{"compound": "In3PAsSb(010) surface", "space_group": "Imm2", "system": "4.4 Å film", "method": "HSE06", "calculated band gap [eV]": 1.70}
{"compound": "Ti (titanium)", "system": "film, in (0001) orientation,, about 14 Å thick", "method": "PBE", "calculated band gap [eV]": 0.00}
{"compound": "Al3BP4", "space_group": "Cm", "system": "(010) surface, 7.4 Å film", "method": "PBE0@PBE", "calculated band gap [eV]": 3.03}
{"compound": "thortveitite-type indium digermanate", "method": "PBE", "calculated band gap [eV]": 2.09, "experiment": "band gap 4.43 eV"}
{"compound": "LiSbO3 (lithium metaantimonate)", "space_group": "R-3", "method": "HSE06@PBE", "calculated band gap [eV]": 4.51}
{"compound": "Al4As3P", "space_group": "Pm", "method": "LDA", "calculated band gap [eV]": 1.24}
{"compound": "PtSTe", "space_group": "P3m1", "system": "two-dimensional (2D) nanosheet, 4 layers", "method": "PBE", "calculated band gap [eV]": 0.00}
{"compound": "Zn2Sn2AsP3", "space_group": "C2", "method": "optB86b-vdW", "calculated band gap [eV]": 0.52}
{"compound": "Ga2BAs3(100) surface", "space_group": "Imm2", "system": "7.6 Å film", "method": "revPBE+D3(BJ)", "calculated band gap [eV]": 0.69}
{"compound": "In2SeS", "space_group": "R3m", "system": "sheet, 1 layer", "method": "LDA", "calculated band gap [eV]": 1.69}
{"compound": "Cs2ZnCdCl3Br3", "space_group": "P3m1", "method": "PBE0", "calculated band gap [eV]": 5.26}
{"compound": "Ta3Pb", "space_group": "Pm-3n", "method": "r2SCAN+rVV10", "calculated band gap [eV]": 0.00, "experiment": "band gap 0 eV (a metal, no gap)"}